First-principles data

A two-dimensional (2D) nanosheet of GeSe was studied in r²SCAN, where its ionization potential equals 4.19 eV.
In4N3Sb [Pmm2] was studied in SevenNet-0 (machine-learned potential), where its volume equals 19.8 Å³ per atom.
Within LDA, InGaAlN<sub>3</sub> [Cm] (ordered Cm structure with 57% unlike-atom pairs) (remark: doubtful: it includes the strain energy of another functional's geometry) is found to have an energy relative to the Cm order with 71% unlike pairs of 1.717 meV/atom.
Experiment gives LaGa2 (P6/mmm) a = 4.32, c = 4.4 Å (AlB2 type). Within GGA-PBEsol, LaGa<sub>2</sub> [P6/mmm] is found to have a density of 6.675 g/cm³, a mean distance to the nearest neighbour of 2.744 Å, a lattice constant a of 4.273 Å, a lattice constant c of 4.380 Å and a mean distance from the La site to its 12 nearest neighbours of 3.299 Å.
Within Tersoff (force field), Ge<sub>3</sub>Si<sub>7</sub> [R3m] (1.5 GPa) is found to have a volume of 20.4 Å³ per atom.
TaWC<sub>2</sub> [R-3m] was studied in GGA-PBE, where its density of states within about 0.2 eV of the Fermi level equals 0.368 states/eV per atom and its mean Fermi velocity equals 7.544 10⁵ m/s.
MnFeCo<sub>6</sub> [P4/mmm] (under biaxial strain of -1.2% in the (100) plane) was studied in GGA-PBEsol, where its density of states within about 0.2 eV of the Fermi level equals 1.508 states/eV per atom, its largest spin moment on one atom equals 2.298 μB and its mean in-plane stress, positive in tension equals -2.778 GPa.
TiMoN<sub>2</sub>O<sub>2</sub> [C2/m] (under biaxial strain of -0.5% in the (010) plane) was studied in GGA-PBEsol, where its longest distance from O to its first shell of neighbours equals 1.916 Å and its strain normal to the (010) plane equals 0.306 %.
Within GGA-PBE, a two-dimensional (2D) nanosheet of FeI<sub>2</sub> (+0.5% equibiaxial in-plane strain) (remark: not the ground state) is found to have a density of states within about 0.2 eV of the Fermi level of 1.111 states/eV per atom, a spin polarisation near the Fermi level of -99.98 %, a largest spin moment on one atom of 3.459 μB, an energy relative to the unstrained cell of 0.515 meV/atom and a mean in-plane stress, positive in tension of 0.210 N/m.
Within PET-OMat-S (machine-learned potential), InGa<sub>2</sub>P<sub>3</sub> [P3m1] is found to have a formation energy of -0.32 eV per atom.
Cu<sub>6</sub>InBi [Pmm2] was studied in r²SCAN, where its formation energy equals 0.10 eV per atom.
Ni<sub>3</sub>Cu<sub>3</sub>Sn<sub>2</sub> [Pm] (uniaxial strain ∥ [001]: -3%) was studied in GGA-PBEsol, where its density of states within about 0.2 eV of the Fermi level equals 0.515 states/eV per atom.
WMo<sub>3</sub>S<sub>7</sub>Se [P3m1] (under biaxial strain of -1% in the (0001) plane) was studied in GFN1-xTB (tight binding) (remark: doubtful: it relaxed to a cell whose proportions differ from the given one's by over 8%), where its mean electron effective mass equals 0.89 electron masses.
Experiment gives MnAu (distorted CsCl type, P4/mmm) an ordered moment of 3.5 μB (for Mn). Within r²SCAN, MnAu [Pm-3m] is found to have a density of states within about 0.4 eV of the Fermi level of 0.375 states/eV per atom and a largest spin moment on one atom of 4.158 μB.
CdZnS<sub>2</sub> [P3m1] was studied in B3LYP, where its calculated smallest direct gap equals 2.736 eV.
Measurements on unstrained Al2O3 (α, R-3c) find a band gap of 8.8 eV (300 K). Within r2SCAN+rVV10, Al<sub>2</sub>O<sub>3</sub> [R-3] ([1-100], [0001] shear strain component = +3%) is found to have a calculated smallest direct gap of 6.605 eV.